Computed values

1. C8H18N4O4 [P2_1/c, no. 14]: r2SCAN+rVV10 electron band mass 4.60 m_e
2. NbVFe [Imma, no. 74]: r²SCAN N(EF) 0.80 per eV per atom
3. Ca7Pd2Ag2 [Imm2, no. 44]: r²SCAN modulus of rigidity 13.8 GPa, E 36.5 GPa, Poisson's ratio ν 0.32, calculated density 3.74 g/cm^3, bulk modulus B 34.4 GPa, universal anisotropy index (5G_V/GR + KV/KR − 6) 0.82
4. BaPd2O4 [I4_1/a, no. 88]: r²SCAN closest Pd–O contact distance 1.96 angstrom, closest Ba–O contact distance 2.71 angstrom